Simulation summary

Formula, Case, Theory, Remark, a_iso(¹⁴N) [MHz], ¹⁴N dipolar HFCC A_dip (A∥ = A_iso + 2A_dip) [MHz], ¹⁴N quadrupole coupling constant e²qQ/h [MHz], ∫(ρ↑ − ρ↓) dV over the atom's Voronoi cell [electrons]
AlN, "Sn replacing Al, charge 0, spin 1/2, about Cs symmetry, nucleus: N with 4 Al at 1.89 to 1.90 Å, 3.49 Å from the atom with the most spin", PBEsol on HSE06 geometries, this charge is never the stable one, 7.04, 0.39, -0.05, 0.012